DFT results

PBEsol predicts that a neutral vanadium-on-Si antisite in C3 Si1 V6 (space group No. 11) (40-atom simulation cell, with respect to the elemental phases) has a defect formation energy of 2.43 eV.
PBEsol+D3(BJ) gives a neutral Bi vacancy in Cd2AlBiO6 (space group R3) (40-atom cell) a M$_{tot}$ per cell of 5.001 Bohr magnetons and a maximum local spin moment of 0.553 Bohr magnetons.
HSE06 predicts that the (10-10) surface of Zr6RuIn (space group R-3) (11.7 Å film) has a calculated VBM–CBM gap of 0.00 eV.
PBEsol+SOC gives the (110) surface of Mg-Mn-Au compound MgMnAu$_2$ (space group No. 225) (4.5 Å thick layer) a DOS within ~0.2 eV of E$_F$ of 0.593 states/eV per atom, a maximum local spin moment of 4.007 Bohr magnetons and a maximum absolute site-resolved orbital moment m$_{orb}$ of 0.020 Bohr magnetons.
r2SCAN gives CoPt3Cu5 (space group Fmm2) a magnetization M of 0.30 μ_B/atom.
HSE06 predicts that substitutional S on the As site (site 6 of 6) in Al1 As2 B1 (space group No. 1) (1 out of 24) has a calculated ε(lowest unoccupied) − ε(highest occupied) of 0.688 eV, a M$_{tot}$ per cell of 1 Bohr magnetons and a maximum local spin moment of 0.302 Bohr magnetons.
r2SCAN gives the (010) surface of InAl3P2As2 (space group Cm) (6.0 Å film) a surface energy of 0.91 J/m2.
HSE06 predicts that the (110) surface of Rh-Co-Ga compound Rh$_4$CoGa$_5$ (space group No. 123) (6.3 Å thick layer) (remark: doubtful) has a maximum local spin moment of 1.794 Bohr magnetons.
r2SCAN predicts that Mn substituting for Fe in Fe4Co5 (space group I4/mmm) (1 in 12) has a substitutional energy of 0.03 eV.
PET-MAD-S 1.6 (machine-learned potential) gives Al3 B2 In1 La2 Ru4 (space group No. 107) a cell volume per atom of 17.1 Å^3/atom.
PBEsol gives β-NbPt$_3$ a DOS within ~0.4 eV of E$_F$ of 0.519 states/eV per atom.
PBEsol predicts that substitutional Co on the Ga site in rock salt gallium telluride (space group No. 225) (1 out of 16) has a substitutional energy of 0.54 eV.